Calculated properties

r2SCAN gives the neutral Mg vacancy (V_{Mg}) (next to 4 Mg and 12 Zn) in trigonal Mg3RuZn8 (P3m1) (supercell size: 36 atoms) a mean radial displacement of the defect's first coordination shell (positive outward) of -0.029 angstrom and a largest displacement of a host atom of 0.105 angstrom.
PBEsol gives the neutral Mn vacancy (V_{Mn}) (site 1 of 4) in cubic Mn13Si3 (Pm-3m) (supercell size: 32 atoms) (remark: doubtful) a mean radial displacement of the defect's first coordination shell (positive outward) of 0.005 angstrom and a largest displacement of a host atom of 0.021 angstrom.
r2SCAN predicts that a neutral Ta-on-Al antisite defect (Ta_{Al}) (next to 6 Al and 6 Ta) in hexagonal TiTaAlC (P-6m2) (supercell size: 32 atoms) has a mean radial displacement of the defect's first coordination shell (positive outward) of 0.021 angstrom and a largest displacement of a host atom of 0.064 angstrom.
PBEsol gives a neutral Au-on-Y antisite in YAu6Al (C2/m) (32-atom cell) a mean radial displacement of the defect's first coordination shell (positive outward) of -0.040 angstrom and a largest displacement of a host atom of 0.125 angstrom.
r2SCAN gives a neutral La-on-Ir antisite defect (La_{Ir}) in orthorhombic LaIrZn (Pnma) (supercell size: 24 atoms) a mean radial displacement of the defect's first coordination shell (positive outward) of 0.208 angstrom and a largest displacement of a host atom of 0.347 angstrom.
r2SCAN gives a neutral Ag vacancy (site 2 of 2) in Ag2HgGeTe4 (I-4) (32-atom cell) a mean radial displacement of the defect's first coordination shell (positive outward) of -0.188 angstrom and a largest displacement of a host atom of 0.207 angstrom.
r2SCAN predicts that a neutral Sn-on-S antisite defect (Sn_{S}) (site 2 of 3) in monoclinic Li2SnS3 (C2/c) (supercell size: 24 atoms) has a mean radial displacement of the defect's first coordination shell (positive outward) of 0.283 angstrom and a largest displacement of a host atom of 0.854 angstrom.
r2SCAN predicts that a neutral Te vacancy (next to 4 Zn) in Cd4Zn4S5Te3 (P3m1) (48-atom cell) has a mean radial displacement of the defect's first coordination shell (positive outward) of -0.383 angstrom and a largest displacement of a host atom of 0.639 angstrom.
r2SCAN predicts that the neutral Ti vacancy (V_{Ti}) in rhombohedral TiBiAl2O6 (R3) (supercell size: 40 atoms) has a mean radial displacement of the defect's first coordination shell (positive outward) of 0.261 angstrom and a largest displacement of a host atom of 0.432 angstrom.
r2SCAN predicts that the neutral Ge vacancy (V_{Ge}) in trigonal Sn2GeSi (P-3m1) (supercell size: 32 atoms) has a mean radial displacement of the defect's first coordination shell (positive outward) of -0.528 angstrom and a largest displacement of a host atom of 2.129 angstrom.
r2SCAN gives the neutral Sc vacancy (V_{Sc}) in cubic Ba2ScPbO6 (Fm-3m) (supercell size: 40 atoms) a mean radial displacement of the defect's first coordination shell (positive outward) of 0.096 angstrom and a largest displacement of a host atom of 0.163 angstrom.
r2SCAN+rVV10 gives the neutral Mo vacancy (V_{Mo}) (site 3 of 3) in trigonal NbMo3S2Se6 (P3m1) (supercell size: 36 atoms) a mean radial displacement of the defect's first coordination shell (positive outward) of 0.094 angstrom and a largest displacement of a host atom of 0.255 angstrom.
r2SCAN gives the neutral Te vacancy (V_{Te}) (site 1 of 4) in trigonal MgCd2SeTe2 (P3m1) (supercell size: 36 atoms) a mean radial displacement of the defect's first coordination shell (positive outward) of -0.412 angstrom and a largest displacement of a host atom of 1.107 angstrom.
r2SCAN predicts that a neutral Sn-on-P antisite defect (Sn_{P}) in tetragonal Sr4SnP (P4/mmm) (supercell size: 24 atoms) has a mean radial displacement of the defect's first coordination shell (positive outward) of 0.082 angstrom and a largest displacement of a host atom of 0.082 angstrom.
r2SCAN predicts that the neutral Y vacancy (V_{Y}) in cubic Y2RuNi (Fm-3m) (supercell size: 32 atoms) has a mean radial displacement of the defect's first coordination shell (positive outward) of 0.092 angstrom and a largest displacement of a host atom of 0.186 angstrom.
r2SCAN predicts that a neutral Te vacancy (site 1 of 8) in HfPtPd2Te8 (P3m1) (36-atom cell) has a mean radial displacement of the defect's first coordination shell (positive outward) of 0.028 angstrom and a largest displacement of a host atom of 0.154 angstrom.
r2SCAN gives a neutral Yb-on-Cd antisite defect (Yb_{Cd}) (6-fold site) in C14 Laves phase YbCd2 (supercell size: 36 atoms) a mean radial displacement of the defect's first coordination shell (positive outward) of 0.083 angstrom and a largest displacement of a host atom of 0.086 angstrom.
r2SCAN gives the neutral Cd vacancy (V_{Cd}) in trigonal LaAgCdP2 (P3m1) (supercell size: 45 atoms) a mean radial displacement of the defect's first coordination shell (positive outward) of 0.023 angstrom and a largest displacement of a host atom of 0.119 angstrom.
r2SCAN gives the neutral Mo vacancy (V_{Mo}) (14-fold site) in tetragonal Ta5Mo4Fe (P4/mmm) (supercell size: 40 atoms) (remark: doubtful: the result may have an error that comes from the set-up or the analysis) a mean radial displacement of the defect's first coordination shell (positive outward) of -0.023 angstrom.
r2SCAN gives the neutral Ga vacancy (V_{Ga}) (4-fold site) in tetragonal Sc4Ga5Al (P4/m) (supercell size: 30 atoms) a mean radial displacement of the defect's first coordination shell (positive outward) of -0.196 angstrom and a largest displacement of a host atom of 0.197 angstrom.
r2SCAN gives a neutral Co vacancy in CoNi2Cu (P4/mmm) (32-atom cell) a mean radial displacement of the defect's first coordination shell (positive outward) of -0.036 angstrom and a largest displacement of a host atom of 0.041 angstrom.
r2SCAN gives the neutral Ca vacancy (V_{Ca}) (next to 2 Ca and 6 In) in rhombohedral Ca4In3 (R-3) (supercell size: 28 atoms) a mean radial displacement of the defect's first coordination shell (positive outward) of -0.385 angstrom and a largest displacement of a host atom of 0.465 angstrom.
PBEsol predicts that the neutral Si vacancy (V_{Si}) (next to 4 Si) in tetragonal Sn3Si5 (P-4m2) (supercell size: 32 atoms) has a mean radial displacement of the defect's first coordination shell (positive outward) of -0.381 angstrom and a largest displacement of a host atom of 0.442 angstrom.
r2SCAN predicts that a neutral Mg-on-Al antisite defect (Mg_{Al}) in tetragonal NaMg2AlS4 (I-42m) (supercell size: 64 atoms) has a mean radial displacement of the defect's first coordination shell (positive outward) of 0.141 angstrom and a largest displacement of a host atom of 0.198 angstrom.